Simulation summary

r2SCAN+rVV10 gives Pb9C36ClF17 (space group P1) a shear modulus μ of 49 GPa and an E of 122 GPa.
r2SCAN gives Ru2AsP3 (space group Pm) a shear modulus μ of 142 GPa and an E of 341 GPa.
r2SCAN+rVV10 predicts that CsAsSO6 (space group P2_1/m) has a shear modulus μ of 22 GPa and an E of 54 GPa.
r2SCAN+rVV10 gives 15R-ZnS (space group R3m) a shear modulus μ of 35 GPa and an E of 92 GPa. As measured, ZnS (phase not stated) has a Young's modulus of 75 GPa (CVD material). As measured, ZnS (sphalerite, F-43m) has a shear modulus of 31.5 GPa (298 K, isotropic average).
r2SCAN+rVV10 predicts that Mn2PdTe3 (space group P-6m2) has a shear modulus μ of 22 GPa and an E of 59 GPa.
r2SCAN gives the Pt-Ga compound Pt3Ga (space group I4/mcm) a shear modulus μ of 63.5 GPa and an E of 175 GPa.
r2SCAN predicts that CeIrPt2B (space group P4mm) has a shear modulus μ of 66.9 GPa and an E of 181 GPa.
r2SCAN gives tungsten oxide (WO2) (space group Pmn2_1) a shear modulus μ of 119 GPa and an E of 299 GPa.
PBE predicts that mercury nickel manganese oxide (HgNiMn2O6) (space group R-3) has a shear modulus μ of 27 GPa and an E of 77 GPa.
r2SCAN gives Ti3VB5O (space group Cmcm) (spin polarisation off) a shear modulus μ of 207 GPa and an E of 492 GPa.
r2SCAN predicts that the Mn-Au compound MnAu4 (space group I4/m) has a shear modulus μ of 32 GPa and an E of 89 GPa.
r2SCAN+U gives beryllium vanadium oxide (BeV2O4) (space group P2_1/c) a shear modulus μ of 108 GPa and an E of 277 GPa.
r2SCAN+rVV10 gives potassium zinc oxide (K2ZnO2) (space group Ibam) a shear modulus μ of 15 GPa and an E of 42 GPa.
r2SCAN predicts that CoZnGa3 (space group R-3m) has a shear modulus μ of 41 GPa and an E of 106 GPa.
r2SCAN predicts that lead magnesium cadmium oxide (PbMgCdO4) (space group Cmc2_1) has a shear modulus μ of 41 GPa and an E of 112 GPa.
PBE predicts that vanadium rhenium boride (VReB2) (space group P2_1/c) has a shear modulus μ of 202 GPa and an E of 500 GPa.
PBE predicts that the Nb-Tc-Ru compound Nb4TcRu3 (space group Im-3m) has a shear modulus μ of 39 GPa and an E of 111 GPa.
r2SCAN gives the Rh-Cu-Al compound Rh4CuAl3 (space group I4/mmm) a shear modulus μ of 108 GPa and an E of 278 GPa.
r2SCAN+U predicts that aluminum molybdenum oxide (AlMoO4) (space group C2/m) has a shear modulus μ of 146 GPa and an E of 369 GPa.
r2SCAN predicts that the Re-Ni-Al compound Re2NiAl2 (space group I4/mmm) has a shear modulus μ of 130 GPa and an E of 328 GPa.
r2SCAN+rVV10 predicts that Hg3Au2S4 (space group Pban) has a shear modulus μ of 9 GPa and an E of 25 GPa.
r2SCAN predicts that tungsten molybdenum cobalt phosphide (WMo2Co3P3) (space group Amm2) has a shear modulus μ of 141 GPa and an E of 361 GPa.
r2SCAN predicts that lithium germanide (LiGe) (space group I4_1/a) has a shear modulus μ of 28 GPa and an E of 70 GPa.
r2SCAN predicts that tungsten molybdenum boride (W3MoB4) (space group Pmm2) has a shear modulus μ of 207.3 GPa and an E of 520 GPa.
r2SCAN+rVV10 predicts that K2Zr(BO3)2 (space group R-3m) has a shear modulus μ of 40 GPa and an E of 103 GPa.
r2SCAN predicts that gadolinium nickel antimonide (GdNiSb) (space group F-43m) has a shear modulus μ of 57 GPa and an E of 143 GPa.
r2SCAN predicts that FeO(OH) (space group Pca2_1) has a shear modulus μ of 83 GPa and an E of 211 GPa.
r2SCAN+rVV10 gives rubidium scandium titanium oxide (RbScTiO4) (space group P2_1/m) a shear modulus μ of 39.3 GPa and an E of 102 GPa.
r2SCAN predicts that lutetium hafnium arsenide (LuHfAs2) (space group P-4m2) has a shear modulus μ of 12 GPa and an E of 34 GPa.
r2SCAN predicts that bismuth osmium selenide (BiOsSe) (space group P2_1/c) has a shear modulus μ of 83 GPa and an E of 206 GPa.
r2SCAN gives GdRh3B2 (space group P6/mmm) a shear modulus μ of 69 GPa and an E of 187 GPa.
r2SCAN gives lithium aluminum hydride (LiAlH4) (space group I-4) a shear modulus μ of 2 GPa and an E of 5 GPa.